When CF3C(O)O_ads on iridium (211) is calculated with rev-vdW-DF2, the d_min(O–Ir), adsorbate O to surface Ir is 2.07 Å, the d(O–C) in the adsorbate is 1.26 Å, the C–C bond distance in the adsorbate is 1.55 Å and the maximum C-F bond length within the adsorbate is 1.35 Å.